Q: What does G0W0@ωB97X-D3(BJ)//ωB97X-D3(BJ) give for gaseous Ge(OH)3 (name: trihydroxogermanium) (remark: not checked against measurements)?
A: The binding energy of occupied level 7 counted down from the HOMO, degenerate levels counted once is 14.6 eV, the binding energy of occupied level 8 counted down from the HOMO, degenerate levels counted once is 17.2 eV, the binding energy of occupied level 9 counted down from the HOMO, degenerate levels counted once is 19.2 eV, the binding energy of occupied level 10 counted down from the HOMO, degenerate levels counted once is 30.8 eV and the binding energy of occupied level 11 counted down from the HOMO, degenerate levels counted once is 31.5 eV.

Task: estimate the hybrid DFT (HSE06) result for near-interface In_Al in an a-Al2O3/a-InGa3Zn2O8 stack (distance to interface 2 = 2.3 Å, in a-Al2O3, O coordination number 4) (remark: one site in one model; involves a charge at which the stack's own anions bond to each other; this method missed its lab check).
Answer: effective correlation energy U_eff at charge state +1 -0.28 eV

Q: What does PBEsol on HSE06 geometries give for Ni on the B site (NiB) in c-boron nitride (charge +1, spin 1, about Cs symmetry, nucleus: N with 3 B at 1.53 to 1.57 Å and 1 Ni at 1.77 Å, 1.77 Å from the atom with the most spin, mean of 2 alike)?
A: The isotropic part of the nitrogen-14 hyperfine tensor is 4.41 MHz, the ¹⁴N anisotropic hyperfine constant b (A∥ = a + 2b) is 5.29 MHz, the ¹⁴N NQCC is 0.86 MHz and the atomic spin population (Voronoi partitioning) is 0.197 electrons.

Q: What does optB86b-vdW on r2SCAN geometries give for Zr on the Ni site (ZrNi) in dinickel silicide (Pnma, no. 62) (lowest of the nonequivalent sites, elemental-reference or zero-vacancy-energy bounds for the rich limits, equilibrium with other compounds disregarded) (remark: not checked against measurements)?
A: The solution energy of Zr under Ni-rich conditions, relative to bulk Zr is 0.82 eV and the solution energy of Zr under Si-rich conditions, relative to bulk Zr is 0.01 eV.

Task: estimate the rev-vdW-DF2//r2SCAN+rVV10 result for the reaction N-H* + Mn(EtCp)2 → N-Mn(EtCp)* + EtCpH (first ligand exchange) on β-Si3N4(0001) terminated with 6.0 NH2 and 6.0 NH groups per nm² (surface cell area 1.50 nm²) (remark: r2SCAN+rVV10 missed its lab check on barriers; a higher saddle may lie on the way; a spin crossing wasn't calculated).
Answer: activation energy from the adsorbed state 2.29 eV and reverse barrier from the adsorbed products 0.40 eV

Q: What does RPBE give for Ti diffusion along the Σ11 (113)[1-10] symmetric tilt grain boundary in bcc Mo (remark: the same calculation in r2SCAN missed its lab check)?
A: The Ti interstitial/interstitialcy migration energy, [1-10] direction is 1.34 eV and the Ti interstitial/interstitialcy migration energy, [33-2] direction is 1.57 eV.

Task: estimate the r2SCAN+rVV10//rev-vdW-DF2 result for the SiH2I2* → SiHI2* + H* step on Si-terminated TaSi2(10-12) at a N(CH3)2 precoverage of 3.9 nm⁻² (1.53 nm² surface supercell) (remark: not checked against measurements; an adsorbed state may be short-lived; it may split as it lands; the surface itself rearranges; the layer rearranges into a higher form than its reference, and a lower one may exist).
Answer: surface reaction energy ΔE, each adsorbate in its own cell -0.09 eV

Q: What does RPBE//r2SCAN+rVV10 give for the etch step *TaF + *F → TaF2(g) (the Ta is an adatom, and takes F from the terrace) on (110) surface of tantalum carrying 3.3 F per nm² on the terrace (surface unit cell of 1.23 nm²) (remark: not checked against measurements; the open-shell product is less sure)?
A: The product desorption energy is 3.59 eV and the E_des of the product from its lowest-energy adsorbed state found is 4.14 eV.

Task: estimate the DD-r2SCAN result for S on O's site next to W on Hf's site in monoclinic HfO2 (P21/c) (in its lowest form at each charge) (remark: not checked against measurements).
Answer: minimum eigenvalue of the elastic dipole tensor P(q = +2), electron chemical potential at the VBM (positive for a defect that expands the host) -9.0 eV, P2 (principal elastic dipole components ordered P1 ≤ P2 ≤ P3, positive = expansive), q = +2, EF = E_VBM -0.8 eV and P_max(q = +2, EF = E_VBM), largest eigenvalue of the elastic dipole tensor (positive = expansion) 15.5 eV

Task: estimate the rev-vdW-DF2 result for an ordered monolayer of the alcohol C12H26O (R-OH → RO* + H*, R = dodecyl, H* on a surface anion) on bare (010) facet of the β polymorph of Ga2O3 (grafting density 1.46 molecules/nm², 1 per simulation cell) (remark: not checked against measurements; the uncoated surface has a lower, rebuilt form; includes a rearrangement of the surface).
Answer: per-molecule reaction energy ΔEr (from the uncoated surface and gaseous reactant, ΔEr < 0 favorable) -3.36 eV and reaction energy per unit area relative to the uncoated surface and gas-phase molecules (negative = favorable) -4.9 eV/nm²

Q: What does hybrid DFT (HSE06) give for the Al–B complex (AlSi–BSi) in 4H-silicon carbide (P6_3mc, no. 186) (4H polytype, charge -1, spin 1/2, on the hexagonal site of Si and the quasi-cubic site of Si, about Cs symmetry, nucleus: C with 4 Si at 1.88 to 1.90 Å, 2.94 Å from the atom with the most spin, mean of 2 alike)?
A: The principal ¹³C hyperfine coupling constant of smallest magnitude is 9.85 MHz, the intermediate-magnitude principal value of the ¹³C hyperfine tensor is 10.1 MHz, the ¹³C hyperfine principal value Azz (largest in magnitude) is 25.3 MHz and the core polarisation term of the ¹³C isotropic HFCC is -5.36 MHz.

Q: What does rev-vdW-DF2 give for an ordered monolayer of the amine C18H39N (R-NH2 → RNH2*, R = octadecyl) on clean Al(111) (remark: this kind of calculation missed its lab check)?
A: The packing density with the lowest energy per molecule among 3.63, 4.15 and 4.84 is 3.63 molecules/nm².

Q: What does r2SCAN+rVV10 give for ZrO2 (polar orthorhombic, No. 29) doped with Y on 3.12% of cation sites and H on 1.56% of anion sites (0 GPa, Zr31YO63H quasirandom supercell, single configuration, single domain, 1-axis on the long axis, 3-axis on the polarization vector as defined from cubic fluorite) (remark: not checked against measurements)?
A: The piezoelectric strain constant d33 is -2.6 pm/V, the piezoelectric strain constant d31 is -2.2 pm/V, the piezoelectric strain constant d32 is -3.2 pm/V, the piezoelectric strain constant d15 is -2.7 pm/V, the piezoelectric strain constant d24 is 8.2 pm/V and the effective thin-film piezoelectric constant d33,f, clamped in plane, along c is -4.34 pm/V.

Task: estimate the DFT (r2SCAN) result for the C–C complex (CN–CN) in sinoite (disilicon dinitride oxide) (charge state +2).
Answer: Bader partial charge q on one nitrogen atom lying 2.9 Å from the defect center -2.31 e, Bader partial charge q on one oxygen atom lying 2.9 Å from the defect center -1.62 e, Bader partial charge q on one oxygen atom lying 3.0 Å from the defect center -1.63 e, Bader partial charge q on one oxygen atom lying 3.2 Å from the defect center -1.62 e, Bader partial charge q on one nitrogen atom lying 3.4 Å from the defect center -2.31 e and Bader partial charge q on one nitrogen atom lying 3.6 Å from the defect center -2.30 e

Task: estimate the transition-state theory on HSE06-D3(BJ)//r2SCAN+rVV10 result for the reaction O-H* + Si3H8 → O-SiH2(SiH3)* + SiH4 (first ligand exchange) on hydroxylated α-Al2O3(0001), with 15.3 bridging OH per nm² (1.37 nm² cell) (remark: r2SCAN+rVV10 missed its lab check on barriers; this method's largest rise lies between other states).
Answer: lg(r/s⁻¹) per vacant site for reaction from the gas phase at 100 °C and 1 Torr -9.9, lg(r/s⁻¹) per vacant site for reaction from the gas phase at 200 °C and 1 Torr -7.9, lg(r/s⁻¹) per vacant site for reaction from the gas phase at 300 °C and 1 Torr -6.5, lg(r/s⁻¹) per vacant site for reaction from the gas phase at 400 °C and 1 Torr -5.5, common logarithm of the rate coefficient in s⁻¹ for reaction from the adsorbed state at T = 100 °C -6.4 and common logarithm of the rate coefficient in s⁻¹ for reaction from the adsorbed state at T = 200 °C -2.6

Task: estimate the transition-state theory on rev-vdW-DF2//r2SCAN+rVV10 result for the reaction O-Si(SiCl3)Cl2* + iPrOH → O-Si(SiCl3)Cl(OiPr)* + HCl (co-reactant's ligand exchange; following O-H* + Si2Cl6 → O-Si(SiCl3)Cl2* + HCl; the grafted Si is bonded to one O of the surface; SiCl3 = trichlorosilyl) on (101)-oriented alpha-cristobalite SiO2 with a silanol number of 4.9 OH/nm2 (all single silanols) (1.63 nm² surface cell) (remark: r2SCAN+rVV10 missed its lab check on barriers; a higher saddle may lie on the way).
Answer: lg(r/s⁻¹) per vacant site for reaction from the gas phase at 100 °C and 1 Torr 2.0, lg(r/s⁻¹) per vacant site for reaction from the gas phase at 200 °C and 1 Torr 1.4, lg(r/s⁻¹) per vacant site for reaction from the gas phase at 300 °C and 1 Torr 1.0, lg(r/s⁻¹) per vacant site for reaction from the gas phase at 400 °C and 1 Torr 0.7, common logarithm of the rate coefficient in s⁻¹ for reaction from the adsorbed state at T = 100 °C 4.3 and common logarithm of the rate coefficient in s⁻¹ for reaction from the adsorbed state at T = 200 °C 5.8